First-principles data

DFT (r2SCAN) gives Eu3Au2 in R-3 an abs(m_spin) on Eu (SOC) of 6.86 μ_B and a total spin magnetic moment with spin-orbit coupling of 22.07 μB per formula unit.
DFT (r2SCAN) gives NbV2Au2 in I4/mmm, tetragonal an abs(m_spin) on V (SOC) of 1.83 μ_B.
DFT (r2SCAN) gives Sr3Mn2Sn7 in Cmmm an abs(m_spin) on Mn (SOC) of 3.83 μ_B.
DFT (r2SCAN) predicts that Hf2FeIr9 in P4/mmm, tetragonal has an abs(m_spin) on Fe (SOC) of 3.25 μ_B and a total spin magnetic moment with spin-orbit coupling of 3.14 μB per formula unit.
r2SCAN+rVV10 gives Ag3NpBr6Cl2 in C2/m, monoclinic an abs(m_spin) on Np (SOC) of 2.80 μ_B and a total spin magnetic moment with spin-orbit coupling of 2.62 μB per formula unit.
r2SCAN+U predicts that SrPu(PO4)2 in C2/m, monoclinic has an abs(m_spin) on Pu (SOC) of 3.40 μ_B and a total spin magnetic moment with spin-orbit coupling of 3.85 μB per formula unit.
r2SCAN+U gives CoPtIrO6 in P-31c, trigonal an abs(m_spin) on Co (SOC) of 2.54 μ_B, an abs(m_spin) on Ir (SOC) of 0.85 μ_B, an abs(m_spin) on O (SOC) of 0.16 μ_B and a total spin magnetic moment with spin-orbit coupling of 0.28 μB per formula unit.
r2SCAN+U predicts that RbUReO6 in Imm2, orthorhombic has an abs(m_spin) on U (SOC) of 0.87 μ_B and an abs(m_spin) on Re (SOC) of 0.24 μ_B.